Calculated properties

tungsten molybdenum selenide W$_2$MoSe$_6$ [#187] / r2SCAN+rVV10 / energy separation between the two highest valence bands: 0.03 eV
potassium cobalt tin oxide KCoSnO$_4$ [#10] / r2SCAN+U / E$_f$: -1.67 eV/atom
strontium indium rhodium oxide Sr$_2$InRhO$_6$ [#225] / DFT (r2SCAN) / imaginary part of the interband dielectric function at 3 eV: 1.3 / imaginary part of the interband dielectric function at 5 eV: 3.8
Zr4GeAs [P4/mcc] / DFT (r2SCAN) / maximum ρλ over the transport axes: 61.3 ×10⁻¹⁶ Ω m²
lanthanum platinum silicide LaPtSi$_2$ [#63] / DFT (r2SCAN) / imaginary part of the interband dielectric function at 0.5 eV: 47 / imaginary part of the interband dielectric function at 0.75 eV: 38 / imaginary part of the interband dielectric function at 1 eV: 24 / imaginary part of the interband dielectric function at 1.25 eV: 19 / imaginary part of the interband dielectric function at 1.5 eV: 14 / imaginary part of the interband dielectric function at 2 eV: 16
C$_{10}$H$_{14}$CuO$_4$ [#14] / r2SCAN+rVV10 / magnetisation μ$_{0M}$: 0.047 T
SmAsSe [P4/nmm] / DFT (r2SCAN) / Sm 5d PDOS per atom integrated over occupied states: 2.0 / As 4s PDOS per atom integrated over occupied states: 1.7 / barycentre of the filled part of the As 4s band referenced to the Fermi energy: -10.35 eV / As 4p PDOS per atom integrated over occupied states: 3.4 / barycentre of the filled part of the As 4p band referenced to the Fermi energy: -2.58 eV / Se 4p PDOS per atom integrated over occupied states: 4.6
La-Mg-Ga compound La$_6$MgGa [#139] / DFT (r2SCAN) / E$_f$: -0.19 eV/atom
calcium yttrium silver sulfide Ca$_3$Y$_3$AgS$_8$ [#166] / hybrid DFT (HSE06) / calculated band gap: 1.10 eV
CaFeCmO$_4$ [#36] / r2SCAN+U / cell volume per atom: 12.8 A^3/atom
Fe$_2$O(BO$_3$) [#26] / r2SCAN+U / average electron effective mass: 10.00 m₀
BaCuTe$_2$O$_7$ [#40] / DFT (r2SCAN) / effective electron mass in the a direction: 1.2 m₀ / electron effective mass along c: 1.9 m₀
potassium hexafluoroosmate(V) [#148] / r2SCAN+SOC / magnetic anisotropy energy density: -8.72 MJ/m³ / magnetocrystalline anisotropy (MCA): -6.4 meV per magnetic atom
Sc-Al-Sn compound Sc$_2$AlSn$_2$ [#71] / DFT (r2SCAN) / scandium electric field gradient (V$_{zz}$): -1.79 ×10²¹ V/m² / (V$_{xx}$ − V$_{yy}$)/V$_{zz}$ at the Sc site: 0.41 / magnitude of C$_Q$(Sc): 9.50 MHz / position of the highest-frequency peak in the scandium NQR spectrum: 2.00 MHz / aluminum electric field gradient (V$_{zz}$): 2.22 ×10²¹ V/m² / (V$_{xx}$ − V$_{yy}$)/V$_{zz}$ at the Al site: 0.59
ScMgAl2 [Cmcm] / DFT (r2SCAN) / plasma energy: 4.31 eV / rms Fermi velocity ⟨v_F²⟩^(1/2): 6.54 ×10⁵ m/s / λ × ρ$_0$: 18.5 ×10⁻¹⁶ Ω m² / minimum plasma energy ħω_p: 4.04 eV / plasma frequency along the direction where it is highest: 4.57 eV / ρλ product along the best axis: 17.5 ×10⁻¹⁶ Ω m²
Ti-Pd-Ag compound Ti$_4$Pd$_5$Ag [#123] / DFT (r2SCAN) / mean Ti Bader volume: 10.6 Å³ / mean Pd Bader volume: 19.4 Å³ / mean Ag Bader volume: 16.4 Å³
TiAs2O7 [P21/c] / r2SCAN+SOC / SOC-induced valence-band spin splitting: 0.00 meV / linear spin-splitting coefficient for holes: 0.00 eV Å / spin-orbit-induced spin splitting in the conduction band: 0.00 meV / SOC-induced spin-splitting parameter α (conduction band): 0.00 eV Å
Ba2USe2S2 [I4/mmm] / r2SCAN+rVV10 / magnetisation μ$_{0M}$: 0.10 T / spin polarization at the Fermi level: 100 %
strontium palladium phosphide Sr$_2$Pd$_3$P$_3$ [#71] / DFT (r2SCAN) / E$_f$: -1.01 eV/atom
FeIr4Al5 [P4/mmm] / DFT (r2SCAN) / absorption cross section per unit volume of a small sphere in water from 400 to 700 nm: 16 μm²/μm³ / absorption cross section per unit volume of a small sphere in water from 700 to 1350 nm: 7.2 μm²/μm³
Na2Lu(CO3)2F [C2/c] / DFT (r2SCAN) / b-axis electron effective mass: 2.1 m₀ / electron effective mass along c: 2.8 m₀ / effective mass of electrons normal to the (100) plane: 48 m₀
C$_{16}$H$_{14}$N$_4$O$_4$ [#2] / r2SCAN+rVV10 / C 2p PDOS per atom integrated over occupied states: 2.6 / occupied C 2p band centre relative to the VBM: -5.78 eV / H 1s PDOS per atom integrated over occupied states: 0.6 / occupied H 1s band centre relative to the VBM: -6.24 eV / O 2p PDOS per atom integrated over occupied states: 4.3 / occupied O 2p band centre relative to the VBM: -4.77 eV
Mg-Mn-Pt compound MgMnPt$_2$ [#139] / DFT (r2SCAN) / magnetization M: 0.00 μ_B/atom
cobalt(II) hexafluoroantimonate [#2] / hybrid DFT (HSE06) / calculated smallest direct band-gap energy E$_g$,dir: 4.61 eV / calculated band gap including spin-orbit coupling: 4.61 eV